Within r²SCAN+rVV10, a free-standing (111)-cut slab of CaF₂-type CeO₂ (Fm-3m) containing 5 cation planes (with 1 × (O replaced by 2 F) on each face per 51 Å² cell) (remark: not checked against measurements) is found to have an ECoN in cation layer 1 from the surface (mean of both sides) of 6.8, an ECoN in cation layer 2 from the surface (mean of both sides) of 8.0 and an ECoN in cation layer 3 from the surface (mean of both sides) of 8.0.

a substrate-free film of 10 cation planes cut parallel to (110) from a halite-type ZnO crystal (Fm-3m) (bare) was studied in r²SCAN+rVV10 (remark: not checked against measurements), where its ECoN in cation layer 1 from the surface (mean of both sides) equals 3.9, its ECoN in cation layer 2 from the surface (mean of both sides) equals 5.8, its ECoN in cation layer 3 from the surface (mean of both sides) equals 6.0, its ECoN in cation layer 4 from the surface (mean of both sides) equals 6.0 and its ECoN in cation layer 5 from the surface (mean of both sides) equals 6.0.

Within r²SCAN+rVV10, a free-standing (211) film of 5 cation layers cut from antipolar orthorhombic (Pbca) HfO2 (indexed on a 10.0 × 5.2 × 5.0 Å cell, in-plane lattice relaxed, with areas as cut, bare) (remark: not checked against measurements) is found to have an ECoN in cation layer 1 from the surface (mean of both sides) of 5.8, an ECoN in cation layer 2 from the surface (mean of both sides) of 6.9 and an ECoN in cation layer 3 from the surface (mean of both sides) of 6.8.

Within r²SCAN+rVV10, a slab model of the orthorhombic Pca21 ZrO₂ (001) surface (free-standing, 12 cation layers) (polar axis c, 1×2 cell, with 1 × (O²⁻ added on the positive face and O²⁻ taken off on the negative face) per 53 Å² cell) (remark: not checked against measurements) is found to have an ECoN in cation layer 1 (numbered from the positive face of the polarization) of 4.8, an ECoN in cation layer 2 (numbered from the positive face of the polarization) of 6.6, an ECoN in cation layer 3 (numbered from the positive face of the polarization) of 6.8, an ECoN in cation layer 4 (numbered from the positive face of the polarization) of 6.8, an ECoN in cation layer 5 (numbered from the positive face of the polarization) of 6.8 and an ECoN in cation layer 6 (numbered from the positive face of the polarization) of 6.8.

Within r²SCAN+rVV10, a free-standing (100) film of 6 cation layers cut from β (C2/m) Ga2O3 (indexed on a 12.2 × 3.0 × 5.8 Å cell, 2×1 cell, with 2 × (O replaced by NH) on each face per 35 Å² cell) (remark: not checked against measurements) is found to have an ECoN in cation layer 1 from the surface (mean of both sides) of 4.5, an ECoN in cation layer 2 from the surface (mean of both sides) of 4.9 and an ECoN in cation layer 3 from the surface (mean of both sides) of 4.9.

free-standing wz-GaN(10-10) (bulk space group P6_3mc, thickness of 5 cation layers) (bare) was studied in r²SCAN+rVV10 (remark: not checked against measurements), where its ECoN in cation layer 1 from the surface (mean of both sides) equals 3.4, its ECoN in cation layer 2 from the surface (mean of both sides) equals 4.0 and its ECoN in cation layer 3 from the surface (mean of both sides) equals 4.0.

a freestanding (001)-oriented rutile SnO₂ (P42/mnm) film 10 cation layers thick (bare) was studied in r²SCAN+rVV10 (remark: not checked against measurements), where its ECoN in cation layer 1 from the surface (mean of both sides) equals 4.0, its ECoN in cation layer 2 from the surface (mean of both sides) equals 5.9, its ECoN in cation layer 3 from the surface (mean of both sides) equals 6.0, its ECoN in cation layer 4 from the surface (mean of both sides) equals 6.0 and its ECoN in cation layer 5 from the surface (mean of both sides) equals 6.0.

an isolated slab with 6 metal-atom layers built from bulk P21/c Hf₀.₅Zr₀.₅O₂ in the (010) orientation (Hf and Zr in alternate planes, bare) was studied in r²SCAN+rVV10 (remark: not checked against measurements), where its ECoN in cation layer 1 from the surface (mean of both sides) equals 5.25, its ECoN in cation layer 2 from the surface (mean of both sides) equals 6.5 and its ECoN in cation layer 3 from the surface (mean of both sides) equals 6.55.

a free-standing (10-10) film of 3 cation layers cut from hexagonal (P-3m1) La2O3 (indexed on a 3.9 × 3.9 × 6.1 Å cell, bare) was studied in r²SCAN+rVV10 (remark: not checked against measurements), where its ECoN in cation layer 1 from the surface (mean of both sides) equals 4.5 and its ECoN in cation layer 2 from the surface (mean of both sides) equals 6.0.

an unsupported (112) thin film of I41/amd anatase TiO₂ with a thickness of 6 metal-atom layers (in-plane lattice relaxed, with areas as cut, bare) was studied in r²SCAN+rVV10 (remark: not checked against measurements), where its ECoN in cation layer 1 from the surface (mean of both sides) equals 4.2, its ECoN in cation layer 2 from the surface (mean of both sides) equals 5.9 and its ECoN in cation layer 3 from the surface (mean of both sides) equals 5.9.

a freestanding (0001)-oriented α-Al₂O₃ (corundum structure, R-3c) film 12 cation layers thick (indexed on a 4.8 × 4.8 × 13.0 Å cell, bare) was studied in r²SCAN+rVV10 (remark: not checked against measurements), where its ECoN in cation layer 1 from the surface (mean of both sides) equals 4.3, its ECoN in cation layer 2 from the surface (mean of both sides) equals 5.9, its ECoN in cation layer 3 from the surface (mean of both sides) equals 5.8, its ECoN in cation layer 4 from the surface (mean of both sides) equals 5.8, its ECoN in cation layer 5 from the surface (mean of both sides) equals 5.8 and its ECoN in cation layer 6 from the surface (mean of both sides) equals 5.8.